{"formula": "Ge6SiC", "sg": "P3m1", "case": "(11-20) surface, 7.6 Å film", "xc": "DFT (PBEsol)", "remark": "doubtful", "work function [eV]": 4.43}
{"formula": "monoclinic sodium hydroxide(010) slab", "case": "10.1 Å slab", "xc": "r2SCAN+D4", "ionization potential [eV]": 4.38}
{"formula": "trigonal Al2AsSb(11-20) slab", "sg": "No. 156", "case": "8.4 Å slab", "xc": "rev-vdW-DF2", "remark": "doubtful: it includes the strain energy of another functional's geometry", "surface energy [J/m²]": 0.63}
{"formula": "tetragonal BaFe2As2", "sg": "I4/mmm", "xc": "DFT (PBEsol)", "remark": "doubtful", "density of states within about 0.4 eV of the Fermi level [states/eV per atom]": 0.811}
{"formula": "GeSiO3", "case": "two-dimensional (2D) nanosheet", "xc": "DFT (PBEsol)", "ionization potential [eV]": 5.90}
{"formula": "orthorhombic VCrO2Cl2", "sg": "No. 25", "case": "two-dimensional (2D) nanosheet, 2-layer-thick film", "xc": "PBEsol+U", "largest spin moment on one atom [μB]": 2.570}
{"formula": "rhombohedral Pb2SeTe(11-20) slab", "sg": "No. 166", "case": "6.8 Å slab", "xc": "DFT (PBE)", "surface energy [J/m²]": 0.45}
{"formula": "ruthenium(0001) slab", "case": "12.9 Å slab", "xc": "DFT (r2SCAN)", "surface energy [J/m²]": 2.78}